First-principles data

r2SCAN+SOC gives ZrReS4 (P-6m2) (+0.5% isotropic strain within the (0001) plane) a density of electronic states g(E) within roughly 0.2 eV on either side of the Fermi level of 0.529 states/eV per atom.
DFT (PBE) predicts that Sc2V2PtCu (P4/mmm) has a density of electronic states g(E) within roughly 0.2 eV on either side of the Fermi level of 0.934 states/eV per atom.
DFT (PBE) predicts that a free-standing 2D crystal of VMoSe2Te2 has a density of electronic states g(E) within roughly 0.2 eV on either side of the Fermi level of 0.532 states/eV per atom, a spin polarization P close to the Fermi level of -39.31 % and a maximum site-projected spin moment of 0.763 Bohr magnetons.
PW91 predicts that CoSi2 (I4/mmm) has a density of electronic states g(E) within roughly 0.2 eV on either side of the Fermi level of 0.388 states/eV per atom, an average v_F of 5.538 10⁵ m/s, a shear modulus (VRH average) of 71.83 GPa, a VRH-averaged elastic modulus E of 188.3 GPa and a total energy relative to the CaF₂-type structure of 347.7 meV atom⁻¹. Experimentally, CoSi2 (Fm-3m) has a Young's modulus of 160 GPa.
DFT (PBE) predicts that TiAs (titanium arsenide) (Fm-3m) (-1.5% isotropic strain within the (001) plane) has a density of electronic states g(E) within roughly 0.2 eV on either side of the Fermi level of 0.770 states/eV per atom, an average v_F of 4.382 10⁵ m/s, a strain energy of 7.665 meV atom⁻¹ and a mean in-plane normal stress in the tension-positive convention of -4.946 GPa.
DFT (r2SCAN) predicts that ScMoMnCo (P4mm) has a density of electronic states g(E) within roughly 0.2 eV on either side of the Fermi level of 1.177 states/eV per atom, an average v_F of 2.001 10⁵ m/s, a spin polarization P close to the Fermi level of -33.00 % and a maximum site-projected spin moment of 2.433 Bohr magnetons.
DFT (PBEsol) gives Ba2TiTaO6 (P4/mmm) (-1% biaxial strain in the (110) plane) a density of electronic states g(E) within roughly 0.2 eV on either side of the Fermi level of 0.215 states/eV per atom and a mean in-plane normal stress in the tension-positive convention of -3.886 GPa.
PBE+D3(BJ) predicts that ordered SnS0.5SeTe0.5 (P3m1) (P = 4 GPa) has a density of electronic states g(E) within roughly 0.2 eV on either side of the Fermi level of 0.496 states/eV per atom.
DFT (PBE) gives BaNi2As2 (C2/m) (-1.2% isotropic strain within the (001) plane) a density of electronic states g(E) within roughly 0.2 eV on either side of the Fermi level of 0.693 states/eV per atom.
DFT (PBE) predicts that FeNi3 (I4/mmm) has a density of electronic states g(E) within roughly 0.2 eV on either side of the Fermi level of 1.016 states/eV per atom, an average v_F of 2.351 10⁵ m/s, a spin polarization P close to the Fermi level of -68.66 %, a maximum site-projected spin moment of 2.829 Bohr magnetons, a directionally averaged bare plasma frequency of 5.491 eV and a bare in-plane plasma frequency ω_p,ab of 5.426 eV. In the lab, Fe0.25Ni0.75 (Pm-3m) shows an ordered moment of 3.1 μB (single crystal, for Fe, 300 K, atomically ordered, neutron scattering).
SCAN predicts that rock salt silicon carbide (Fm-3m) has a density of electronic states g(E) within roughly 0.2 eV on either side of the Fermi level of 0.109 states/eV per atom and an energy difference ΔE with respect to the zincblende phase of 825.1 meV atom⁻¹.
DFT (r2SCAN) predicts that LiCrRu2 (Fm-3m) has a density of electronic states g(E) within roughly 0.2 eV on either side of the Fermi level of 0.772 states/eV per atom, an average v_F of 3.700 10⁵ m/s, a shear modulus (VRH average) of 82.58 GPa, a VRH-averaged elastic modulus E of 220.7 GPa, a stiffness matrix element C11 of 328.2 GPa and a stiffness matrix element C12 of 172.8 GPa.
DFT (r2SCAN) gives Pd2Si (palladium silicide) (P63/mmc) a density of electronic states g(E) within roughly 0.2 eV on either side of the Fermi level of 0.420 states/eV per atom.
PBEsol+D3 gives CaAl2Si2 (P-3m1) (+3% equibiaxial strain in (0001), other strain components zero) a density of electronic states g(E) within roughly 0.2 eV on either side of the Fermi level of 0.170 states/eV per atom, a strain energy of 20.02 meV atom⁻¹ and a mean in-plane normal stress in the tension-positive convention of 4.859 GPa.
DFT (PBE) gives HfRuN2 (P3m1) (at the lattice parameters of HfNbN2) (remark: doubtful: the cells may differ in a second way, such as a distortion that only some of them made, so their differences needn't come from the stated change) a density of electronic states g(E) within roughly 0.2 eV on either side of the Fermi level of 0.216 states/eV per atom.
DFT (PBEsol) predicts that Pb2SbTaO6 (P4/mmm) (P = 8 GPa) has a density of electronic states g(E) within roughly 0.2 eV on either side of the Fermi level of 0.207 states/eV per atom.
DFT (PBE) gives ZrTi2N3 (Immm) (+0.5% biaxial strain in the (010) plane) a density of electronic states g(E) within roughly 0.2 eV on either side of the Fermi level of 0.430 states/eV per atom, a strain energy of 0.913 meV atom⁻¹ and a mean in-plane normal stress in the tension-positive convention of 2.829 GPa.
AM05 gives AgIn (Pm-3m) a density of electronic states g(E) within roughly 0.2 eV on either side of the Fermi level of 0.396 states/eV per atom and an average v_F of 12.08 10⁵ m/s.
DFT (r2SCAN) predicts that EuMg2Bi2 (P-3m1) (+2.4% equibiaxial strain in (0001), other strain components zero) has a density of electronic states g(E) within roughly 0.2 eV on either side of the Fermi level of 0.557 states/eV per atom, a spin polarization P close to the Fermi level of 99.58 % and a maximum site-projected spin moment of 6.597 Bohr magnetons.
DFT-LDA gives ordered In0.5Al0.5As (P4/mmm) a density of electronic states g(E) within roughly 0.2 eV on either side of the Fermi level of 0.503 states/eV per atom and an average v_F of 6.729 10⁵ m/s.
DFT (PBEsol) gives Rh3Pt (Imm2) a density of electronic states g(E) within roughly 0.2 eV on either side of the Fermi level of 1.833 states/eV per atom and an average v_F of 3.109 10⁵ m/s.
DFT (PBEsol) gives Fe2CoNi (P4/mmm) a density of electronic states g(E) within roughly 0.2 eV on either side of the Fermi level of 1.234 states/eV per atom, a spin polarization P close to the Fermi level of -73.39 % and a maximum site-projected spin moment of 2.803 Bohr magnetons.
DFT (PBE) predicts that Li2AgTl (Fm-3m) has a density of electronic states g(E) within roughly 0.2 eV on either side of the Fermi level of 0.320 states/eV per atom, an average v_F of 10.61 10⁵ m/s, a shear modulus (VRH average) of 16.35 GPa, a VRH-averaged elastic modulus E of 42.29 GPa, a stiffness matrix element C11 of 42.98 GPa and a stiffness matrix element C12 of 29.68 GPa.
DFT-LDA predicts that VTiCN (R3m) (-1.5% uniaxial strain along [0001]) has a density of electronic states g(E) within roughly 0.2 eV on either side of the Fermi level of 0.407 states/eV per atom, an average v_F of 4.524 10⁵ m/s, a strain energy of 3.187 meV atom⁻¹ and a uniaxial tensile stress (negative in compression) of -7.595 GPa.